compound	space group	theory	remark	E_f [eV atom⁻¹]
AuCaBi	F-43m	MS0	-	-0.8
In2Al5As7	R3m	GAM	-	0.1
Ba2IrCu intermetallic	R3m, #160	PET-OMAD-S (machine-learned potential)	-	-0.1
C11b HfPd2	-	WC	-	-0.8
Ag2RhCu intermetallic	P4mm, #99	optB88-vdW	-	0.1
TiCuAl6 intermetallic	Fm-3m, #225	PET-OMAD-S (machine-learned potential)	-	-0.2
ordered Si1.5Ge0.5C	Imm2, #44	hybrid DFT (HSE06)	-	0.1
ordered Ge0.75Si0.25	R3m, #160	DFT-PBEsol	-	0.0
Sr4Cd intermetallic	Pm-3m, #221	DFT (r2SCAN)	-	0.0
indium gallium selenide (InGaSe3)	Cmc2_1, #36	PBEsol+D3(BJ)	doubtful: it includes the strain energy of another functional's geometry	-0.5
lead magnesium selenide (PbMg5Se6)	C2/m, #12	r2SCAN+rVV10	-	-1.3
W4Se3S3Te2	P1	DFT (LDA)	doubtful: it includes the strain energy of another functional's geometry	-0.6